Simulation summary

When Hf3ZrTi2Ge3 (Amm2, no. 38) is calculated with MACE-MPA-0 (machine-learned potential), the energy of formation is -0.66 eV per atom.

When La3IrNi2Zn3 (P-62m, no. 189) is calculated with vdW-DF-cx (remark: doubtful: it includes the strain energy of another functional's geometry), the energy of formation is -0.39 eV per atom.

When Zr4Pt2NiPd (Pm, no. 6) is calculated with HSE06, the energy of formation is -0.94 eV per atom.

We ran r2SCAN on DyAgSb2 (P4/nmm, no. 129) and found that its energy of formation is -0.70 eV per atom.

We ran OFR2 on Ti2GaGe3 (Amm2, no. 38) (remark: doubtful: it includes the strain energy of another functional's geometry) and found that its energy of formation is -0.46 eV per atom.

We ran r2SCAN+D3(BJ) on HfZrMo2O10 (P-1, no. 2) and found that its energy of formation is -2.72 eV per atom.

We ran MACE-MPA-0 (machine-learned potential) on MgCd2Hg2O5 (C2/m) and found that its energy of formation is -1.10 eV per atom.

When HfTi5Si4 (P4/m, no. 83) is calculated with PBEsol, the energy of formation is -0.83 eV per atom.

We ran GAM on Na3LiB4C4 (P-6m2) and found that its energy of formation is 0.18 eV per atom.

We ran r2SCAN on Nb4VC5 (C2/m) and found that its energy of formation is -0.64 eV per atom.

When Lu2PdCu (Pmc21, no. 26) is calculated with r2SCAN, the energy of formation is -0.63 eV per atom.

When Sc4PtNi2Au (R-3m) is calculated with SevenNet-0 (machine-learned potential), the energy of formation is -0.77 eV per atom.

When BaIrGe (P213, no. 198) is calculated with r2SCAN, the energy of formation is -0.66 eV per atom.

We ran HSE06 on Cs3Ag3AsP (R3m) and found that its energy of formation is -0.39 eV per atom.

We ran r2SCAN+D3(BJ) on Ca3MgIn4 (P4/mmm) and found that its energy of formation is -0.50 eV per atom.

When Li4Ga4S4TeSe3 (P1) is calculated with HSE06, the energy of formation is -1.05 eV per atom.

When Ba3SnO (Imma, no. 74) is calculated with r2SCAN, the energy of formation is -1.62 eV per atom.

When Sn3C2Si7 (Cm, no. 8) is calculated with PET-OMat-S (machine-learned potential), the energy of formation is 0.23 eV per atom.

When Mn3SnC (Cmcm, no. 63) is calculated with r2SCAN (remark: doubtful), the energy of formation is -0.06 eV per atom.

We ran vdW-DF2 on MnPd10 (C2/m, no. 12) (remark: doubtful: it includes the strain energy of another functional's geometry) and found that its energy of formation is 0.02 eV per atom.

When CdZnS2 (Pna21, no. 33) is calculated with vdW-DF2 (remark: doubtful: it includes the strain energy of another functional's geometry), the energy of formation is -0.82 eV per atom.

We ran PET-OMat-S (machine-learned potential) on Ni2Cu2Al2In (Amm2, no. 38) and found that its energy of formation is -0.23 eV per atom.

We ran PET-MAD-S 1.6 (machine-learned potential) on PbCd3SeS3 (Cm) and found that its energy of formation is -0.71 eV per atom.

When Ti2W2AlC3 (P63mc, no. 186) is calculated with TPSS, the energy of formation is -0.56 eV per atom.